crystal	symmetry	case	functional	remark	surface energy [J/m2]	experimental value
Nb2SC	Imm2	(010) surface, 7.9 Å film	GGA-PBE	-	2.26	-
As2BaCu2	I4/mmm	(100) slab, film 4.2 angstroms in thickness	PET-MAD-S 1.6 (machine-learned potential)	-	0.82	-
hcp silver	-	(11-20) slab, film 7.2 angstroms in thickness	SCC-DFTB (tight binding)	-	1.26	Ag (Fm-3m): mean surface energy 1.14 J/m² (crystal-vapor)
chalcopyrite silver indium telluride	-	(110) slab, film 9.3 angstroms in thickness	PET-MAD-S 1.6 (machine-learned potential)	-	0.29	-
NiAu	R-3m	(10-10) surface, 5.7 Å film	GGA-PBE	-	1.08	-
B1 zinc oxide	-	(110) slab, film 6.0 angstroms in thickness	PBEsol+D3(BJ)	doubtful: it includes the strain energy of another functional's geometry	2.27	-
CInZr2 MAX phase	-	(11-20) slab, film 6.7 angstroms in thickness	DFT-LDA	doubtful: it includes the strain energy of another functional's geometry	2.23	-
β-SnF2	P212121	(001) surface, 8.2 Å film	GGA-PBE	doubtful: it includes the strain energy of another functional's geometry	0.19	-
Cu4Pt	R-3m	(10-11) slab, film 6.7 angstroms in thickness	PET-OMat-S (machine-learned potential)	-	1.66	-
Mg3ZnO4	C2/m	(010) surface, 4.5 Å film	GGA-PBEsol	-	2.21	-
Al5Cu4Fe	P4/mmm	(101) slab, film 5.7 angstroms in thickness	GGA-PBEsol	doubtful	1.90	-
AlAs5Ga4	Cm	(11-20) slab, film 6.0 angstroms in thickness	MS2	doubtful: it includes the strain energy of another functional's geometry	0.78	-
C4MoZr3	C2/m	(010) slab, film 6.5 angstroms in thickness	GGA-PBEsol	-	3.06	-
CN2Ta3	Amm2	(010) slab, film 9.2 angstroms in thickness	PET-OMAD-S (machine-learned potential)	-	3.21	-
rutile-type zirconia	P42/mnm	(100) slab, film 4.9 angstroms in thickness	GGA-PBEsol	-	1.21	ZrO2 (monoclinic, P21/c): mean surface energy 2.9 J/m² (surface enthalpy, hydrated surface, averaged over facets, calorimetry on nanoparticles)
Co2NiSi6	Immm	(100) slab, film 5.7 angstroms in thickness	SevenNet-0 (machine-learned potential)	-	1.01	-
S3Sb4Te3	C2/m	(010) slab, film 4.1 angstroms in thickness	revPBE	doubtful: it includes the strain energy of another functional's geometry	0.10	-
delafossite AgInO2	R-3m	(10-10) surface, 5.8 Å film	GGA-PBE	-	1.02	-
Ge2MgSc	Amm2	(010) slab, film 6.1 angstroms in thickness	GGA-PBEsol	-	1.23	-
TaNbC2	P-6m2	(11-20) surface, 9.0 Å film	GGA-PBE	doubtful: it includes the strain energy of another functional's geometry	2.59	-
NaSbSSe	R3m	(11-20) surface, 6.1 Å film	GGA-PBE	-	0.40	-
CoMnScTa	P4mm	(110) slab, film 10.8 angstroms in thickness	SevenNet-0 (machine-learned potential)	-	1.70	-
AlGa2Li3O6	C2/m	(010) slab, film 13.0 angstroms in thickness	GGA-PBE	doubtful: it includes the strain energy of another functional's geometry	1.69	-
C2Hf5N3	R-3m	(100) slab, film 8.3 angstroms in thickness	GGA-PBEsol	doubtful: it includes the strain energy of another functional's geometry	3.92	-